Calculations on (V_S + N) near the interface of monolayer MoS2 with an overlying amorphous Al2O3 film (at a depth of 1.5 Å in single-layer MoS2 from interface 1) with r2SCAN+rVV10 (remark: one site in one model; not checked against measurements) yield a binding energy (positive if bound) relative to a free N atom (charge 0 before and after) of 5.92 eV, a binding energy (positive if bound) relative to a free N atom (Fermi level at the VBM of monolayer MoS2) of 6.04 eV and a binding energy (positive if bound) relative to a free N atom (Fermi level at mid-gap of monolayer MoS2) of 6.13 eV.
Calculations on a 3-atom Nb cluster on bare NiAl(110) (lowest form found, unreacted with the surface) with r2SCAN+rVV10 (remark: this method missed its lab check) yield a binding energy per atom against isolated adatoms (positive if bound) of 0.92 eV, an energy to detach one atom as an isolated adatom of 1.59 eV, an energy per atom relative to the bulk metal of 1.54 eV and a binding energy per atom against free atoms (positive if bound) of 5.22 eV.
Calculations on a missing Si atom near the SiO2/4H-SiC(1-100) interface (4H-SiC side of interface 1, depth 5.5 Å, site with 4 C neighbors) with HSE06 hybrid DFT (remark: one site in one model; this method missed its lab check) yield an isotropic C-13 hyperfine coupling of the atom with the most spin (charge state -3) of 137.0 MHz.
With rev-vdW-DF2, we obtain for the reaction Al(C2H5)2(Cp)* → Al(C2H5)2* + (Cp)* on Al/Cu-terminated θ-CuAl2(101) (remark: this method missed its lab check) an activation barrier from the adsorbed reactant of 0.35 eV and an energy of the transition state relative to the gas-phase reactant of -1.00 eV.
With RPBE, we obtain for the oxygen–vacancy complex (O_{Se}–Vac_{W}) in 2H-tungsten diselenide [#194] (2H polytype, at the measured lattice, charge -2, C1 but nearly Cs symmetry) (remark: the ground state's spin is unsure) a mean distance from O to 2 W neighbours (for the defect's O, 72-site cell, one k-point) of 1.971 Å.
With transition-state theory with Eckart tunneling on ωB97M-V//ωB97X-D3(BJ), we obtain for the protolytic elimination of HCl from MoO(CH3O)3Cl + CH3OH to form MoO(CH3O)4 in the gas phase (remark: this method missed its lab check on rates) a log10 of the reaction probability per collision (100 °C, high-pressure limit) of -6.3, a log10 of the reaction probability per collision (200 °C, high-pressure limit) of -6.2, a log10 of the reaction probability per collision (300 °C, high-pressure limit) of -6.2 and a log10 of the reaction probability per collision (400 °C, high-pressure limit) of -6.1.
With RPBE//r2SCAN+rVV10, we obtain for the etch step (*Ge)GeF3 + F(g) → *Ge• + GeF4(g) (F• breaking the last Ge-Ge back bond; once the site has reacted with 2 HF) on Ge(111) terminated with one H per outermost Ge atom (1.25 nm² surface cell) (remark: r2SCAN+rVV10 missed its lab check on barriers; its electronic state is in doubt; no saddle was found; semilocal DFT tends to lower or remove radicals' barriers) an overall barrier (largest rise from any state to a later one, desorption included) of 0.00 eV.
With r2SCAN+rVV10, we obtain for a free-standing (111) slab of nonpolar orthorhombic (Pbcn) Hf0.5Zr0.5O2 with 5 cation layers (bare slab biaxially strained by -1.5%, Hf and Zr on alternating cation planes, indices based on a 4.9 × 5.7 × 5.2 Å unit cell) (remark: not checked against measurements; it may have no barrier to the lower form; only metastable; the k-mesh can miss a band edge) an electron affinity (from the bulk band edge, polarization's positive face) of 2.44 eV and an electron affinity (from the bulk band edge, polarization's negative face) of 2.33 eV.